r2SCAN run on amorphous As22Te78 finished: εs = 25.836
G₀W₀@HSE06 run on monoclinic Ag3VO4, structure relaxed at the r²SCAN level finished: computed minimum direct energy gap = 3.07 eV
r2SCAN run on BaSr5 in #12 finished: magnetic moment = 0.01 μB/atom
r²SCAN+rVV10 with HSE06 band edges run on BiF3(010)/cubic GaN(100) (remark: this method missed its lab check) finished: conduction band lineup (film measured from the substrate) = 0.71 eV
r2SCAN run on Zr4IrCu in I422 finished: electric field gradient Vzz at Ir = -9.59 ×10²¹ V/m², Ir-site field-gradient asymmetry parameter = 0.00
r²SCAN with HSE06 band edges run on Ca2ZrO4 in #55, O self-interstitial (O_i) (remark: further charges may be stable) finished: (0/2-) CTL above the VBM = 2.25 eV, (0/2-) CTL below the CBM = 3.22 eV
r2SCAN run on Ni5Ir in #38, iridium-193 Mössbauer spectra finished: iridium quadrupole splitting Δ = -1.11 mm/s, electric field gradient Vzz at Ir = -7.18 ×10²¹ V/m², Ir-site field-gradient asymmetry parameter = 0.04
r²SCAN + SOC run on MnCo3Zn in #63 finished: magnetocrystalline anisotropy constant = 0.24 MJ/m³, magneto-crystalline anisotropy energy E_MCA = 0.022 meV per magnetic atom, magnetocrystalline anisotropy field μ₀H_A = 0.37 T, magnetic hardness parameter √(K/(μ₀M_s²)) = 0.34, theoretical (BH)_max = 366 kJ/m³
HSE06 run on PbHoInBr6 in P-31c (remark: 4f levels left out) finished: computed SOC-corrected band gap = 3.09 eV, computed minimum direct band gap with spin-orbit coupling = 3.10 eV
r²SCAN+U run on AgMnIrCl6 in #163 finished: electric field gradient Vzz at Ir = -0.35 ×10²¹ V/m², Ir-site field-gradient asymmetry parameter = 0.00, Ir quadrupolar coupling magnitude = 6.88 MHz, highest Ir NQR frequency = 3.44 MHz
r2SCAN run on MnCuAu in #107 finished: electric field gradient Vzz at Au = -16.3 ×10²¹ V/m², Au-site field-gradient asymmetry parameter = 0.00, Au quadrupolar coupling magnitude = 215 MHz, highest Au NQR frequency = 108 MHz
HSE06 + SOC run on SrO2 in #15, free holes finished: maximum PF/τ at 600 K = 39 ×10¹⁰ W/(m K² s), maximum PF/τ at 900 K = 40 ×10¹⁰ W/(m K² s)